| compound | case | theory | remark | result |
|---|---|---|---|---|
| Si2H6 adsorbate on the Si-terminated (111) surface of CoSi2 precovered with 4.0 C₅H₅ per nm² | slab cell with a surface area of 1.49 nm² | rev-vdW-DF2 | the layer has a lower arrangement that the search missed | longest Si-H bond length within the adsorbate 1.50 Å; Si-Si bond length within the adsorbate 2.35 Å |
| SiH4 adsorbed on Ni/Si-terminated NiSi(111) precovered with 1.9 (EtCp) per nm² | 1.54 nm² cell | rev-vdW-DF2 | an adsorbed state may be short-lived | longest Si-H bond length within the adsorbate 1.50 Å |